Formula & Symmetry & Case & Method & Remark & Result \\
\hline
intermetallic CoCuSn$_4$ & P4/mmm, No. 123 & - & DFT (LDA) & doubtful: it includes the strain energy of another functional's geometry & formation enthalpy -0.1 eV atom⁻¹ \\
Ga$_5$N$_2$P$_3$ & Imm2, No. 44 & - & MACE-MPA-0 (machine-learned potential) & - & formation enthalpy -0.3 eV atom⁻¹ \\
magnesium silver indium sulfide Mg$_2$AgInS$_4$ & I$\bar{4}$2m, No. 121 & substitutional Bi on the S site (Bi$_{S}$), 5% Bi doping & DFT-r2SCAN & - & lattice parameter a 5.837 Å; cell length c 11.33 Å; mean distance between the dopant and its 4 nearest neighbours 2.827 Å; relative variation of the volume per atom 2.130 % \\
(11$\bar{2}$0) Zr$_3$NbC$_2$N$_2$ surface & R$\bar{3}$m, No. 166 & 6.4 Å thick & vdW-DF & - & work function Φ 3.0 eV \\